First-principles data

## trigonal In$_2$PtMg$_6$ [P31m], Cd incorporated on the In sublattice, substituted fraction x = 1/12
HSE results
substitution energy: 0.16 eV

## WRu3 [I4/mmm], (100) surface, 3.8 Å film
HSE12 results
work function: 4.39 eV

## orthorhombic SrSbO$_2$Cl(100) surface [Cmcm], 5.6 Å thick film
HSE results
mean distance to the nearest neighbour: 2.303 Å
distance between the film's outermost nuclei: 9.349 Å
shortest distance between two atoms: 1.960 Å

## tetragonal PdLaGeP [P4/nmm]
GGA-PBEsol results
density of states within about 0.2 eV of the Fermi level: 0.513 states/eV per atom
shear modulus (Hill average): 37.63 GPa
Young's modulus (Hill average): 99.00 GPa
elastic constant C11: 131.2 GPa
elastic constant C12: 79.13 GPa
elastic constant C13: 55.83 GPa